Simulation summary

Sc3Cu2Li (#123) | HSE | bulk modulus B 53 GPa
Sr2RhFeSi2 (#115) | SevenNet-l3i5 (machine-learned potential) | bulk modulus B 12 GPa
In2SnC (P63/mmc) | PET-OMAD-S (machine-learned potential) | bulk modulus B 69 GPa
Ba3FeNb2O9 (#164) | PET-OMat-S (machine-learned potential) | bulk modulus B 112 GPa
indium nitride (InN) (#136) | r²SCAN | bulk modulus B 130 GPa; vs measured: InN (wurtzite, P63mc): bulk modulus 144 GPa (X-ray diffraction)
InHf5N4 (C2/m) | PET-OMat-S (machine-learned potential) | bulk modulus B 175 GPa
Pb3SnMgTe5 (#160) | MACE-MPA-0 (machine-learned potential) | bulk modulus B 39 GPa
NiAs-type IrSn | MACE-MPA-0 (machine-learned potential) | bulk modulus B 168 GPa
FePtSe4 (P21/c) | r²SCAN (remark: doubtful) | bulk modulus B 122 GPa
MgZr3O (#63) | PET-MAD-S 1.6 (machine-learned potential) | bulk modulus B 106 GPa
ZrTa3 (#225) | r²SCAN | bulk modulus B 166 GPa
Mg2NiAg (#225) | MACE-MPA-0 (machine-learned potential) | bulk modulus B 69 GPa
BaCa2Zn2CdIn (#160) | PET-OMAD-S (machine-learned potential) | bulk modulus B 30 GPa
Zr4N4AtI3 (P-1) | PET-MAD-S 1.6+D3(BJ) (machine-learned potential) | bulk modulus B 39 GPa
Zr4Ga3Al (#25) | PET-OMat-S (machine-learned potential) | bulk modulus B 107 GPa
La4GePTe2 (Imma), Imma order with 62% unlike pairs | MACE-MPA-0 (machine-learned potential) | bulk modulus B 57 GPa
Mo3Pt5 (#25) | EAM (force field) | bulk modulus B 209 GPa
Ni4CuAl3 (#123) | PET-OMat-S (machine-learned potential) | bulk modulus B 163 GPa
TiZr2Ru4Ge2Si2 (#71) | PET-OMAD-S (machine-learned potential) | bulk modulus B 185 GPa
BaScTe2F (#123) | PET-MAD-S 1.6 (machine-learned potential) | bulk modulus B 53 GPa
Cr2NiAu (#123) | GGA-PBEsol | bulk modulus B 182 GPa
RbFeF6 (#148), cell parameters taken from KFeF6 | PET-OMat-S (machine-learned potential) | bulk modulus B 25 GPa
CH3N3O2Se (#2) | rVV10 | bulk modulus B 16 GPa
TbPtC2 (#38) | SevenNet-0 (machine-learned potential) | bulk modulus B 144 GPa
TaPt (#51) | r²SCAN | bulk modulus B 264 GPa
CsCdBiBr6 (#149) | HSE | bulk modulus B 11 GPa
LaHgGa (P63/mmc) | GGA-PBEsol | bulk modulus B 66 GPa
rubidium cadmium chloride (RbCdCl3) (#221), cell parameters taken from RbMnCl3 | r²SCAN | bulk modulus B 60 GPa
CsHI2 (#140) | SevenNet-0 (machine-learned potential) | bulk modulus B 8 GPa
LaYAl2O6 (#123) | MACE-MPA-0 (machine-learned potential) | bulk modulus B 194 GPa
La2GaTe (Cmcm) | GGA-PBEsol | bulk modulus B 56 GPa
Pt4Au3 (#146) | EAM (force field) | bulk modulus B 227 GPa